DFT results

Ag$_{4}$Cu$_{4}$ZnCd$_{3}$ intermetallic (space group Pmm2); optB88-vdW (remark: doubtful: it includes the strain energy of another functional's geometry); AgCuCd–AgCuZn mixing energy (Imma endmembers as reference) 0.875 meV atom⁻¹